Computed values

At the HSE06-D3(BJ) on r2SCAN+rVV10 geometries level, AbA/BcB/AbA/CaC/AbA-stacked 5-layer WS₂ (stacking listed bottom to top, anions in uppercase) (remark: not checked against measurements) shows a potential step (top vacuum minus bottom vacuum) of 2.3 mV and a P_2D (out of plane, positive upward) of 0.020 pC/m. At the HSE06-D3(BJ) on r2SCAN+rVV10 geometries level, a 5-layer stack of MoS2 in AbA BcB CbC AcA CbC stacking (stacking listed bottom to top, anions in uppercase) (remark: not checked against measurements) shows a potential step (top vacuum minus bottom vacuum) of -49.8 mV and a P_2D (out of plane, positive upward) of -0.441 pC/m. At the HSE06-D3(BJ) on r2SCAN+rVV10 geometries level, an antiparallel bilayer of WS2 on MoS2 midway between AbA BaB and AbA CbC stacking (stacking written from the bottom layer up, anion sites capitalized, lattice mismatch fully accommodated by strain) (remark: not checked against measurements) shows a potential step (top vacuum minus bottom vacuum) of 19.7 mV. At the optB86b-vdW level, an antiparallel WSe₂/MoSe₂ van der Waals bilayer with stacking sequence AbA/BaB (bottom layer first) (stacking written from the bottom layer up, anion sites capitalized, lattice mismatch fully accommodated by strain) (remark: not checked against measurements) shows a potential step (top vacuum minus bottom vacuum) of -39.2 mV, an ω_shear (rigid layers) of 16.8 cm⁻¹ and a layer-breathing phonon frequency with the layers treated as rigid of 28.6 cm⁻¹. At the rev-vdW-DF2 level, a bilayer of WSSe (Se-W-S from the bottom) on MoSSe (S-Mo-Se from the bottom) midway between AbA BcB and AbA CaC stacking (sites lettered from the bottom, anions in capitals, strained to a common lattice) (remark: not checked against measurements) shows a potential step (top vacuum minus bottom vacuum) of 54.0 mV. According to r2SCAN+rVV10, the AbC/AcB structure of antiparallel (AP) bilayer PtS₂ (stacking listed bottom to top, anions in uppercase) (remark: not checked against measurements) has a potential step (top vacuum minus bottom vacuum) of 95.7 mV, an average electrostatic potential at the top-layer atoms relative to the bottom-layer atoms of 89.7 mV and a sheet density of electrons donated by the lower layer to the upper layer of -3.26 ×10¹² cm⁻². At the rev-vdW-DF2 level, a bilayer of H-MoSTe (S-Mo-Te from the bottom) on WSe2 midway between AbA BaB and AbA CbC stacking (stacking written from the bottom layer up, anion sites capitalized, lattice mismatch fully accommodated by strain) (remark: not checked against measurements) shows a potential step (top vacuum minus bottom vacuum) of 1325.5 mV. According to HSE06-D3(BJ) on r2SCAN+rVV10 geometries, an antiparallel bilayer of PtSe2 on HfSe2 in AbC BaC stacking (sites lettered from the bottom, anions in capitals, strained to a common lattice) (remark: not checked against measurements) has a potential step (top vacuum minus bottom vacuum) of -159.5 mV. At the HSE06-D3(BJ) on r2SCAN+rVV10 geometries level, a 5-layer stack of BN in Ab Ba Ac Ca Ac stacking (stacking listed bottom to top, anions in uppercase) (remark: not checked against measurements) shows a potential step (top vacuum minus bottom vacuum) of 118.7 mV and a P_2D (out of plane, positive upward) of 1.051 pC/m. According to optB86b-vdW, a bilayer of WSSe (S-W-Se from the bottom) in AbA BcB stacking (sites lettered from the bottom, anions in capitals) (remark: not checked against measurements) has a potential step (top vacuum minus bottom vacuum) of 1316.1 mV, an ω_shear (rigid layers) of 16.7 cm⁻¹ and a layer-breathing phonon frequency with the layers treated as rigid of 27.2 cm⁻¹. At the optB86b-vdW level, an AbA BcB-stacked WSe₂ bilayer at 0° twist (under -4% biaxial strain, stacking listed bottom to top, anions in uppercase) (remark: not checked against measurements) shows a potential step (top vacuum minus bottom vacuum) of -34.8 mV, an ω_shear (rigid layers) of 13.7 cm⁻¹, a layer-breathing phonon frequency with the layers treated as rigid of 24.5 cm⁻¹, an EVB(K) − E_(VB−1)(K) of 40 meV and an average electrostatic potential at the top-layer atoms relative to the bottom-layer atoms of -32.0 mV. According to optB86b-vdW, a parallel bilayer of ZrS2 on GaSe midway between AbbA BcA and AbbA CaB stacking (stacking written from the bottom layer up, anion sites capitalized, lattice mismatch fully accommodated by strain) (remark: not checked against measurements) has a potential step (top vacuum minus bottom vacuum) of -68.7 mV. According to rev-vdW-DF2, a parallel bilayer of PtSe2 on SnS2 in AbC BcA stacking (sites lettered from the bottom, anions in capitals, strained to a common lattice) (remark: not checked against measurements) has a potential step (top vacuum minus bottom vacuum) of 83.4 mV, an ω_shear (rigid layers) of 18.4 cm⁻¹ and a layer-breathing phonon frequency with the layers treated as rigid of 31.3 cm⁻¹. At the optB86b-vdW level, a bilayer of α-In2Se3-type Ga2S3 (fourfold side down) in AbBcA BcCaB stacking (stacking listed bottom to top, anions in uppercase) (remark: not checked against measurements) shows a potential step (top vacuum minus bottom vacuum) of -2779.0 mV, an ω_shear (rigid layers) of 16.7 cm⁻¹ and a layer-breathing phonon frequency with the layers treated as rigid of 28.1 cm⁻¹. At the HSE06-D3(BJ) on r2SCAN+rVV10 geometries level, a parallel bilayer of PtS2 on H-MoTe2 in AbA AbC stacking (stacking written from the bottom layer up, anion sites capitalized, lattice mismatch fully accommodated by strain) (remark: not checked against measurements) shows a potential step (top vacuum minus bottom vacuum) of -54.5 mV. According to HSE06-D3(BJ) on r2SCAN+rVV10 geometries, a vdW heterojunction of 1L HfS₂ on 1L GaS with antiparallel AbbA-CbA stacking order (stacking written from the bottom layer up, anion sites capitalized, lattice mismatch fully accommodated by strain) (remark: not checked against measurements) has a potential step (top vacuum minus bottom vacuum) of -3.1 mV. According to HSE06-D3(BJ) on r2SCAN+rVV10 geometries, a parallel bilayer of PtS2 on GaS midway between AbbA BcA and AbbA CaB stacking (sites lettered from the bottom, anions in capitals, strained to a common lattice) (remark: not checked against measurements) has a potential step (top vacuum minus bottom vacuum) of -85.4 mV. At the HSE06-D3(BJ) on r2SCAN+rVV10 geometries level, a 3-layer stack of WSi2N4 in AbBcBbA CaAbAaC AbBcBbA stacking (stacking listed bottom to top, anions in uppercase) (remark: not checked against measurements) shows a potential step (top vacuum minus bottom vacuum) of 0.0 mV and a P_2D (out of plane, positive upward) of 0.000 pC/m. At the HSE06-D3(BJ) on r2SCAN+rVV10 geometries level, a bilayer of MoSSe (Se-Mo-S from the bottom) on MoSe2 in AbA CaC stacking (sites lettered from the bottom, anions in capitals, strained to a common lattice) (remark: not checked against measurements) shows a potential step (top vacuum minus bottom vacuum) of -731.1 mV. At the optB86b-vdW level, an antiparallel bilayer of boron phosphide on MoS2 in AbA Ba stacking (stacking written from the bottom layer up, anion sites capitalized, lattice mismatch fully accommodated by strain) (remark: not checked against measurements) shows a potential step (top vacuum minus bottom vacuum) of 157.5 mV, an ω_shear (rigid layers) of 11.7 cm⁻¹ and a layer-breathing phonon frequency with the layers treated as rigid of 55.4 cm⁻¹. According to rev-vdW-DF2, a parallel bilayer of CdI2-type CaCl2 on InSe in AbbA CaB stacking (stacking written from the bottom layer up, anion sites capitalized, lattice mismatch fully accommodated by strain) (remark: not checked against measurements) has a potential step (top vacuum minus bottom vacuum) of 53.5 mV, an ω_shear (rigid layers) of 18.7 cm⁻¹ and a layer-breathing phonon frequency with the layers treated as rigid of 31.0 cm⁻¹. At the rev-vdW-DF2 level, a bilayer of H-MoSTe (Te-Mo-S from the bottom) on MoSe2 in AbA BaB stacking (sites lettered from the bottom, anions in capitals, strained to a common lattice) (remark: not checked against measurements) shows a potential step (top vacuum minus bottom vacuum) of -1306.4 mV, an ω_shear (rigid layers) of 19.9 cm⁻¹ and a layer-breathing phonon frequency with the layers treated as rigid of 30.9 cm⁻¹. At the optB86b-vdW level, a parallel bilayer of SnSe2 on GaSe in AbbA AbC stacking (stacking written from the bottom layer up, anion sites capitalized, lattice mismatch fully accommodated by strain) (remark: not checked against measurements) shows a potential step (top vacuum minus bottom vacuum) of -81.0 mV. According to optB86b-vdW, an α-In₂Se₃/α-In₂Se₃ bilayer (top layer fourfold side down, bottom layer fourfold side up, stacking AcBbA BcCaB) (stacking listed bottom to top, anions in uppercase) (remark: not checked against measurements; a layer's own planes slip at some shifts, so it may keep its form only by symmetry) has a potential step (top vacuum minus bottom vacuum) of -10.3 mV, an ω_shear (rigid layers) of 12.0 cm⁻¹, a layer-breathing phonon frequency with the layers treated as rigid of 21.0 cm⁻¹ and an average electrostatic potential at the top-layer atoms relative to the bottom-layer atoms of -10.8 mV. At the HSE06-D3(BJ) on r2SCAN+rVV10 geometries level, a stack of α-In2Se3-type In2S3 (fourfold side down), α-In2Se3-type In2S3 (fourfold side down) and α-In2Se3-type In2S3 (fourfold side up) (bottom to top) in AbBcA BcCaB CbAaC stacking (stacking listed bottom to top, anions in uppercase) (remark: not checked against measurements) shows a potential step (top vacuum minus bottom vacuum) of -1698.4 mV and a P_2D (out of plane, positive upward) of -15.038 pC/m. According to HSE06-D3(BJ) on r2SCAN+rVV10 geometries, a parallel bilayer of PtSe2 on ZrS2 in AbC AbC stacking (sites lettered from the bottom, anions in capitals, strained to a common lattice) (remark: not checked against measurements) has a potential step (top vacuum minus bottom vacuum) of -38.1 mV. According to rev-vdW-DF2 in Quantum ESPRESSO on VASP's geometries, monolayer SnS₂ on monolayer GaS (parallel, AbbA BcA stacking) (stacking written from the bottom layer up, anion sites capitalized, lattice mismatch fully accommodated by strain) (remark: not checked against measurements) has a potential step (top vacuum minus bottom vacuum) of -67.2 mV. At the HSE06-D3(BJ) on r2SCAN+rVV10 geometries level, a bilayer of α-In2Se3-type Ga2Se3 (fourfold side down) in AbBcA BaAcB stacking (stacking listed bottom to top, anions in uppercase) (remark: not checked against measurements) shows a potential step (top vacuum minus bottom vacuum) of -2593.1 mV. According to HSE06-D3(BJ) on r2SCAN+rVV10 geometries, an antiparallel bilayer of GaSe-type AlS on H-MoTe2 midway between AbA BaaB and AbA CbbC stacking (stacking written from the bottom layer up, anion sites capitalized, lattice mismatch fully accommodated by strain) (remark: not checked against measurements) has a potential step (top vacuum minus bottom vacuum) of 59.4 mV. According to rev-vdW-DF2, the MoSSe/WSe₂ van der Waals bilayer (AbA CbC, upper layer ordered Se-Mo-S from the interface) (stacking written from the bottom layer up, anion sites capitalized, lattice mismatch fully accommodated by strain) (remark: not checked against measurements) has a potential step (top vacuum minus bottom vacuum) of -765.3 mV, an ω_shear (rigid layers) of 10.9 cm⁻¹ and a layer-breathing phonon frequency with the layers treated as rigid of 26.5 cm⁻¹. According to rev-vdW-DF2 in Quantum ESPRESSO on VASP's geometries, a parallel bilayer of HfS2 on H-MoTe2 in AbA BcA stacking (stacking written from the bottom layer up, anion sites capitalized, lattice mismatch fully accommodated by strain) (remark: not checked against measurements; rough, as the gap is nearly or fully closed) has a potential step (top vacuum minus bottom vacuum) of -264.5 mV. According to rev-vdW-DF2, an antiparallel bilayer of SnS2 on ZrS2 midway between AbC AcB and AbC BaC stacking (stacking written from the bottom layer up, anion sites capitalized, lattice mismatch fully accommodated by strain) (remark: not checked against measurements) has a potential step (top vacuum minus bottom vacuum) of 12.6 mV.